DFT results

formula & space group & case & method & remark & result \\
\hline
Ge$_2$Si$_3$ & I$\bar{4}$m2 & point defect As$_{Si}$ (site 2 of 3), on 1 of 18 sublattice sites & DFT (PBEsol) & - & ΔE$_{sub}$ 0.53 eV \\
RbKAu$_2$ & Amm2 & - & PET-MAD-S 1.6 (machine-learned potential) & - & frequency of the lowest Γ-point optical mode (negative values denote imaginary frequencies) 44.80 cm^-1 \\
(010)-oriented CdZn$_3$S$_3$Te surface & Cm & 5.9-Å-thick slab & hybrid DFT (HSE06) & - & electron affinity (EA) 3.24 eV \\
(010)-oriented Y$_4$SnTe$_4$ surface & C2/m & 6.4-Å-thick slab & DFT (r2SCAN) & - & E$_{surf}$ 0.88 J m⁻² \\
(100)-oriented germanium oxide surface & Pnma & 9.7-Å-thick slab & PBEsol+D3 & - & electron affinity (EA) 4.23 eV \\
CdGaSbTe & R3m & - & PET-OMAD-S (machine-learned potential) & without LO-TO splitting & highest optical phonon frequency at Γ 204 cm^-1 \\
Cr$_2$Mn & - & (0001) surface slab, parent-cubic {111} orientation, thickness of about 12 Å, with replacement of the outermost chromium by vanadium & MS1 & - & electronic DOS in a window of about ±0.2 eV centered on the Fermi energy 0.910 states/eV per atom \\
MgCo$_2$B$_2$ & I4/mmm & - & DFT (PBEsol) & - & frequency of the lowest Γ-point optical mode (negative values denote imaginary frequencies) 247.3 cm^-1 \\
(10$\bar{1}$0)-oriented CoAl$_6$Ge$_2$ surface & P$\bar{6}$2m & 23.0-Å-thick slab & r2SCAN+rVV10 & - & WF 4.04 eV \\
MgYRh$_2$SnSi & C2/m & - & DFT-LDA & - & electronic DOS in a window of about ±0.4 eV centered on the Fermi energy 0.479 states/eV per atom \\
LaAgOSe & P4/nmm & point defect La$_{i}^{×}$, supercell size: 32 atoms & hybrid DFT (HSE06) & - & theoretical largest spacing between adjacent energy levels near the Fermi level 2.362 eV; theoretical highest occupied to lowest unoccupied eigenvalue gap 0.000 eV; total spin magnetic moment of the cell 1 Bohr magnetons; highest spin magnetic moment among all atomic sites 0.162 Bohr magnetons \\
PdAgZnIn & F$\bar{4}$3m & point defect Ni$_{Zn}$, on 1 of 8 sublattice sites & DFT (r2SCAN) & - & electronic DOS in a window of about ±0.4 eV centered on the Fermi energy 0.298 states/eV per atom \\
Sr$_3$VPO$_8$ & R3m & - & DFT (PBEsol) & - & formation enthalpy -2.97 eV/atom \\
ZrRuAl & P31m & point defect V$_{Zr}^{×}$, 27-atom supercell, referenced to the pure elements & hybrid DFT (HSE06) & doubtful: it includes the strain energy of another functional's geometry & defect formation enthalpy ΔH$_f$ 4.08 eV \\
(11$\bar{2}$0)-oriented SrAg$_2$Zn surface & R$\bar{3}$m & 4.5-Å-thick slab & DFT (r2SCAN) & - & ⟨d$_{NN}$⟩ 2.798 Å; film thickness (nucleus to nucleus) 2.413 Å; shortest nearest-neighbor distance 2.654 Å \\
4Ha-tantalum(IV) selenide & - & point defect Pt$_{Ta}$ (site 3 of 3), Pt doping level: 6.25% & r2SCAN+D3(BJ) & - & unit cell dimension a 3.442 Å; length of lattice vector c 25.69 Å; average of the 6 shortest interatomic distances from the doping site 2.620 Å; volume change per atom -0.332 % \\
VNbW$_2$O$_{10}$ & P4mm & point defect W$_{i}^{×}$, supercell size: 28 atoms & HISS & doubtful & theoretical largest spacing between adjacent energy levels near the Fermi level 1.208 eV \\
B20 nickel monosilicide & - & - & DFT (PBEsol) & - & electronic DOS in a window of about ±0.4 eV centered on the Fermi energy 0.353 states/eV per atom \\
Ag4Al3InSe8 & C2 & - & PET-OMat-S (machine-learned potential) & - & formation enthalpy -0.57 eV/atom \\
Ca$_3$PClIBr & Pmmm & - & r2SCAN-L & doubtful: the cell and its end members may not have kept one structure & energy of mixing ΔE$_{mix}$ (reference states: Ca$_3$PClBr$_2$ and Ca$_3$PClI$_2$, both in space group P4/mmm) 3.950 meV atom⁻¹ \\
V$_2$AgO$_6$ & P$\bar{1}$ & - & DFT (PBEsol) & - & frequency of the lowest Γ-point optical mode (negative values denote imaginary frequencies) 92.82 cm^-1 \\
FeCu2Al4 & R-3m & - & PBEsol+SOC & - & electronic DOS in a window of about ±0.2 eV centered on the Fermi energy 0.349 states/eV per atom \\
BeHgZn3Te5 & Imm2 & - & DFT (PBEsol) & - & frequency of the lowest Γ-point optical mode (negative values denote imaginary frequencies) 24.86 cm^-1 \\
chalcopyrite zinc tin diphosphide & I$\bar{4}$2d & point defect Br$_{P}$, on 1 of 16 sublattice sites & optB88-vdW & doubtful: it includes the strain energy of another functional's geometry & ΔE$_{sub}$ 0.64 eV \\